First-principles data

Crystal; Space group; System; Theory; Remark; Result; experimental value
Li-Hf codoped zincblende AlN with 2.08% and 4.17% of the cations replaced, respectively; -; stress-free, one quasi-random Al45Hf2LiN48 cell; LDA; not checked against measurements; energy difference from the wurtzite phase, E − E_wurtzite 58.6 meV per formula unit; -
N_O + F near the interface of amorphous HfO2 on amorphous In2O3; -; 0.6 Å into the amorphous In2O3 from interface 1; HSE06; "one site in one model; the defect moves or rebonds away from this site; its depth differs with its charge"; total spin moment in charge state +4 0.00 Bohr magnetons; -
interstitial O near the interface of Al2O3 on GaN(0001); -; 3.8 Å into the amorphous Al2O3 from interface 1, the Ga face, (0001), of GaN against Al2O3, bonded to 2 Al + 1 O at charge 0, bonded to 3 Al at charge -2; HSE06; "one site in one model; this method missed its lab check"; "Fermi level position above the GaN VBM where the stable charge state changes between 0 and -2 1.12 eV; EC − Et (0/-2, GaN) 2.09 eV; thermodynamic transition level ε(0/-2) relative to the valence band maximum of amorphous Al2O3 1.94 eV; E_CBM(a-Al2O3) − ε(0/-2) 3.50 eV"; -
amorphous oxide with a metal composition of In:Ga:Zn = 5:1:6; -; "O atom (bonded to 2 In and 1 Zn; to 2 In and 2 Zn without the defect; 2.23 Å from the defect) at an O vacancy holding two H (charge +2; as one H on metal and a hydroxyl; the missing O was bonded to 1 In and 2 Zn; nearest metals Zn at 1.9 Å, Zn at 2.0 Å, In at 2.2 Å, Zn at 2.7 Å and Zn at 3.1 Å)"; r2SCAN; "such values missed their lab check; a learned potential made the glass; the sign means little, as η is near 1"; "NQCC C_Q for ¹⁷O -4.18 MHz; electric field gradient asymmetry parameter 1"; -
surface reaction AlH(CH3)2(ads) → Al(CH3)2(ads) + H(ads) on Al/Ni-terminated NiAl(110) initially covered with CH2CHCH2 at 3.2 per nm²; -; 0.94 nm² cell; RPBE//rev-vdW-DF2; "this method puts whole depositions too far uphill; the layer rearranges into a lower form than its reference"; reaction energy relative to isolated adsorbed species, without coadsorbate interactions -0.18 eV; -
near-interface oxygen interstitial in a-HfO2/ML-MoS2; -; 0.1 Å into the monolayer MoS2 from interface 2, bonded to 3 Hf at charge +2, bonded to 3 Hf at charge -2; TASK; "one site in one model; a metastable level in HSE06; includes a wider rearrangement of the stack; the defect moves or rebonds away from this site; the same calculation in HSE06 missed its lab check"; energy separation from the monolayer MoS2 VBM up to the (+2/+1) transition level 0.66 eV; -
zinc-blende ZnSe; -; v(Zn)-v(Se) pair, in its lowest form at each charge; HSE06; not checked against measurements; "relaxation volume (charge state -2, electron reservoir at the VBM) -37.8 Å³; defect relaxation volume in charge state -2 at EF = E_CBM -60.9 Å³; strain derivative of the defect formation energy, dE_f/dε, for biaxial tension in the (001) plane, q = -2, EF at the VBM 125 meV/%; dE_f/dε for uniaxial stress ∥ [110] (ε > 0 in tension, q = -2, EF = E_VBM, min. over orientations) 39 meV/%; strain coefficient of the formation energy (tension positive) for uniaxial loading along [110] with free lateral relaxation, most positive over orientations, charge -2, Fermi level at EV 86 meV/%"; -
α-quartz SiO2(10-10) with 7.6 vicinal silanols per nm²; -; ordered monolayer of the silanetriol C8H20O3Si (O-H* + R-Si(OH)3 → O-Si(OH)2R* + H2O, R = octyl), 3.82 molecules per nm², 1 per cell; rev-vdW-DF2; "not checked against measurements; the silanes aren't cross-linked"; "ΔE_rxn per molecule (vs uncoated surface + gas, negative if favourable) -1.20 eV; reaction energy per unit area relative to the uncoated surface and gas-phase molecules (negative = favorable) -4.6 eV/nm²"; -
NH3-induced splitting of Si(OSiH3)3-OH (SiO2 model cluster) at its Si–O bond under aqueous conditions; -; 3 further explicit waters, etchant at 1 mol/L, associative path; r2SCAN-D4/SMD//B3LYP-D4; "this method missed its lab check; the change with temperature is unreliable"; common logarithm of the transition-state theory (TST) rate per bond per second in 1 molar etchant at 80 °C -7.1; -
aqueous cleavage of the Si-O bond of Si(OH)2-O in the ring Si(OH)2O(SiH2O)2 (a cluster model of strained SiO2) by two HF; -; 3 further explicit waters, etchant at 1 mol/L, its parts already together, an alternative to the lowest path found, associative path; r2SCAN-D4/SMD//B3LYP-D4; this method missed its lab check; effective activation Gibbs energy at 25 °C (maximum rise above the lowest preceding minimum, reactants included) 50.2 kJ/mol; -
β-silicon nitride; P63/m, hexagonal; v(N)-C(N) pair, on the N site with 3 Si neighbours at a mean 1.74 Å and the N site with 3 Si neighbours at a mean 1.74 Å, net spin 1 μB at charge -1 and 0 μB at charge -2, in a metastable form at charge -1; HISS; the pair isn't bound at some charges; "generalised configuration coordinate offset ΔQ between the -1 and -2 charge states 2.05 amu^½ Å; maximum atomic displacement between charge states -1 and -2 0.26 Å"; -
a-InGaZnO4 obtained at a quenching rate of 270 K ps⁻¹; -; O atom (neighbours Ga at 1.95 Å (which has 5 O), Zn at 2.02 Å (5 O), Zn at 2.04 Å (4 O), In at 2.25 Å (5 O)), defect-free, quenched sample 5, 1 eV broadening, energy scale calibrated to ZnO's measured peak; r2SCAN with half a core hole; "not checked against measurements; a learned potential made the glass"; "absolute height of the 1st of 3 peaks in the oxygen K-edge absorption spectrum 0.99 Mb; O K-edge XANES peak height (absolute cross section, 2nd of 3 peaks) 0.87 Mb; σ_abs at the 3rd of 3 O K-edge peaks 0.82 Mb"; -
a Ga dangling bond (backed by three N) with added NH2 near the interface of Si3N4 on the polar faces of GaN; -; 0.6 Å into the GaN from interface 1, the Ga face, (0001), of GaN against Si3N4; r2SCAN; "one site in one model; shallow levels aren't counted; a lower structure may be missing; its depth differs with its charge"; stable charge state for EF from EV to EC in GaN 0.00 e; -
Hf0.5Zr0.5O2 (orthorhombic) between two W(001) contacts; -; "O atom (bonded to 2 Zr at 2.17 to 2.28 Å, 1 Hf at 2.21 Å and 1 La at 2.54 Å; bonded to the added La; 4.0 Å into the orthorhombic Hf0.5Zr0.5O2 from the electrode's outer plane that the polarization points towards) at La on Hf's site (2.4 Å into the orthorhombic Hf0.5Zr0.5O2 from the electrode's outer plane that the polarization points towards) in a stack"; r2SCAN ΔSCF; "atoms' shifts narrowly missed their lab check; one small model of the interface"; ΔBE (O 1s, same atom, with defect minus without) -0.23 eV; -
As_Ga near the pseudomorphic In0.5Ga0.5As/InP(001) heterointerface; -; 5.2 Å into the In0.5Ga0.5As from interface 1, at a site bonded to 4 As; HISS; "one site in one model; the same calculation in HSE06 missed its lab check"; spacing of the (q/q−1) and (q+1/q) charge transition levels, U_eff = ε(q/q−1) − ε(q+1/q), at q = +1 0.32 eV; -
amorphous Ga-Zn oxide (Ga:Zn = 2:1); -; "O atom (neighbours Ga at 1.84 Å (which has 4 O), Ga at 1.85 Å (3 O), Zn at 2.04 Å (4 O); 4.84 Å from the defect) at an O vacancy holding one H (charge 0; as H on metal; the missing O was bonded to 2 Ga and 1 Zn; nearest metals Ga at 1.6 Å, Zn at 1.8 Å, Ga at 3.0 Å, Zn at 3.3 Å and Ga at 3.4 Å)"; LAK on r2SCAN geometries; "a learned potential made the glass; this form is never the stable one in HSE06"; "s-orbital spin population in the atom's PAW sphere 0.005 electrons; atomic p spin population (PAW sphere) 0.076 electrons"; -
Ru(0001) surface with a monolayer of hydrogen adsorbed at fcc hollow sites; -; "C atom (in C8H23N2Si; bonded to 2 H, N and C; C-N 1.46 Å, C-C 1.52 Å; one of 2 alike) of reacted SiH2(NEt2)2 (turned into C8H23N2Si (with H from the slab, on Ru)), coverage 0.63 per nm²"; r2SCAN on r2SCAN+rVV10 geometries; "other products may be lower; the hole is probably overscreened in this small cell"; "Q_Bader of C (final state, incl. core-hole charge) -0.73 e; screening electrons gained by the adsorbate with the core hole (Bader count, which overstates charge transfer) 0.42"; -
α-In2Se3-structured AlInSe2Te monolayer ordered Se-Al-Te-In-Se from its bottom face; -; the polar form is the one with its fourfold metal below, in the reversed form with its fourfold metal above, on the polar form's lattice; PBEsol; "not checked against measurements; the gap closes away from the polar form, so it's sensitive to the k-mesh; the polar form is unstable"; energy difference ΔE with respect to the polar phase -154.60 meV per 5-atom cell; -
gas-phase dissociative ionization e⁻ + YH(NMe2)2 → YH(NMe2) + NMe2⁺ (rearranged) + 2 e⁻; -; -; B2GP-PLYP-D3(BJ)//ωB97X-D3(BJ); not checked against measurements; minimum energy thermochemically required for the reaction at 0 K 9.46 eV; -
bare tetragonal W2N(001), of the β-Mo2N type; -; ordered monolayer of the amine C4H11N (R-NH2 → RNH2*, R = butyl), 5.46 molecules per nm², 1 per cell; rev-vdW-DF2; "this kind of calculation missed its lab check; such tilts were far too large"; cant angle of the chains from the surface normal 19 degrees; -
amorphous ternary oxide containing gallium and zinc in a mole ratio of 5 to 1; -; "Ga atom (bonded to 6 O; 3.61 Å from the defect) at an O vacancy with one H 4.0 Å away (charge +1; as H on metal; the missing O was bonded to 3 Ga; the metals nearest to the vacant site are Ga at 1.7 Å, Ga at 2.1 Å, Ga at 2.4 Å, Ga at 3.0 Å and Ga at 3.4 Å)"; r2SCAN; "not checked against measurements; a learned potential made the glass; includes a lasting rearrangement of the glass; without the cell's charged background, about 0.2 eV higher per unit of positive charge; with the core hole its sign may differ"; "Ga 1s BE shift (initial state only) vs. mean Ga BE of the defect-free film -0.41 eV; Ga 1s BE shift (initial state only, same atom, defective minus pristine) -0.07 eV"; -
wurtzite zinc(II) oxide; -; Ni(Zn), net spin 3 μB at charge +1 and 2 μB at charge 0; DD-r2SCAN; -; "(+1/0) charge transition level above the VBM 1.28 eV; (+1/0) charge transition level below the CBM 2.07 eV"; ZnO (P63mc): defect level below the conduction band 0.036 eV (single crystal, for Ni, donor, Ni 7.0e17 cm-3, Hall effect vs temperature)
beta-gallia; C2/m, monoclinic; Ba(Ga), tetrahedral Ga site, charge -1, no free-carrier scattering, 1e20 defects/cm³, averaged over directions; PBEsol (partly with r2SCAN force constants) + T-matrix and Boltzmann transport; "the same calculation in r2SCAN missed its lab check on dopants that give free carriers; the defect's scattering is probably a little low"; "phonon thermal conductivity at room temperature with mean free paths limited to 20 nm by boundary scattering 4.40 W/(m K); phonon thermal conductivity at room temperature with mean free paths limited to 100 nm by boundary scattering 6.06 W/(m K); phonon thermal conductivity at room temperature with mean free paths limited to 1000 nm by boundary scattering 8.21 W/(m K)"; -
SiH2Cl2* dissociation to SiHCl2* + H* on the (111) face of Si-terminated NiSi2 carrying 5.2 CH2CHCH2 per nm²; -; 1.15 nm² cell; rev-vdW-DF2; "this method missed its lab check on clean surfaces' barriers; the layer has a lower arrangement that the search missed; the barrier may be too high, as the path starts above the reactants' lowest state; the surface itself rearranges; the layer rearranges into a higher form than its reference, and a lower one may exist; the search may have missed a lower arrangement of the layer"; "transition-state energy referenced to the vapor-phase reactant 1.39 eV; transition-state destabilisation relative to the clean surface, both energies referenced to the gas (positive = less stable) 1.25 eV"; -
amorphous oxide with a metal composition of In:Ga:Zn = 1:2:1; -; "O atom (bonded to 1 In, 1 Ga and 1 Zn; 3.85 Å from the defect) at interstitial H (charge +1; as a hydroxyl; nearest metals In at 2.6 Å, Zn at 2.7 Å, In at 2.8 Å, Zn at 2.9 Å and In at 3.0 Å)"; HSE06 on r2SCAN geometries; "such values missed their lab check; a learned potential made the glass"; NQCC C_Q for ¹⁷O 4.71 MHz; -
otherwise H-terminated diamond (110) surface; -; "reaction C2H4(g) → C2H4* (addition to dangling bonds; one C atom bonds to the bare site) at a bare C atom, a neighbouring C bears H, 1.07 nm² cell"; ωB97M-V//r2SCAN+rVV10 with a CCSD(T) cluster correction; r2SCAN+rVV10 missed its lab check on barriers; "Ea from the adsorbed state 0.65 eV; ETS relative to separated reactants 0.40 eV; reverse activation barrier Ea(rev) 0.52 eV; ΔE‡_overall, largest rise from any state to a subsequent one 0.65 eV"; -
amorphous Al2O3/amorphous In3GaZn2O8 heterostructure; -; "O vacancy with added F (charge +1; 1.2 Å into the amorphous In3GaZn2O8 from the interface; nearest its centre are F at 0.0 Å, Ga at 1.9 Å and In at 2.2 Å) in a stack"; PBEsol on HSE06 geometries; "atoms' shifts narrowly missed their lab check; one small model of the interface"; "initial-state O 1s BE shift due to the defect for the atom with the higher of 2 distinct values 3.4 Å from its center 0.43 eV; initial-state contribution to the defect-induced In 3d binding-energy shift of an atom 3.6 Å from the defect's center 0.18 eV"; -
post-reaction complex of the abstraction RhF6 + GeH3 → RhF5 + GeH3F in the gas phase; -; triplet; PBE0-D3(BJ)//ωB97X-D3(BJ); not checked against measurements; ΔH(298 K) relative to separated reactants -444.3 kJ/mol; -
Mg-Si codoped zincblende Al0.75Sc0.25N with 8.33% and 8.33% of the cations replaced, respectively; -; stress-free, one quasi-random Al28Sc12Si4Mg4N48 cell; LDA; not checked against measurements; energy difference from the wurtzite phase, E − E_wurtzite 106.9 meV per formula unit; -
clean rutile TiO2(110) slab; -; ordered monolayer of the phosphonic acid C11H25O4P (R-PO(OH)2 → RPO3H* + H*, R = 11-hydroxyundecyl, H* on a surface anion); optB88-vdW on rev-vdW-DF2 geometries; "not checked against measurements; sensitive to the slab's thickness; a small difference, which magnifies errors; at one density or more, not every molecule is bonded to the surface; at one density or more, protons moved, so the layer isn't quite the equation's product"; differential reaction energy per molecule from 3.49 to 5.23 molecules/nm² (negative = favorable) -2.4 eV; -
cyclo[C(CHC)CHCHCHCH]* → cyclo[C(CC)CHCHCHCH]* + H* on Al/Ru-terminated RuAl(110); -; -; optB88-vdW//rev-vdW-DF2; the same calculation in rev-vdW-DF2 missed its lab check; activation energy (Ea) relative to the adsorbed reactant state 0.80 eV; -
(111) surface of CdF2; -; reaction Cd(NMe2)* + F* → Cd vacancy + CdF(NMe2)(g) at a top Cd atom (originally bonded to 7 F), 1.50 nm² cell; ωB97M-V//r2SCAN+rVV10; "not checked against measurements; a state may be metastable"; energy required for desorption of the etch product 4.30 eV; -